{"formula": "Mg diffusion along the Cu(111)/O-terminated α-quartz SiO2(0001) coincidence interface", "case": "4:1 lattice match, 0° rotation, strains of 2.8% and 2.8% in SiO2", "xc": "GGA-PBEsol", "remark": "the same calculation in r2SCAN missed its lab check; an idealized interface; may depend on the cell's width", "magnesium interstitial or interstitialcy migration barrier in the [1-21] direction [eV]": 1.38}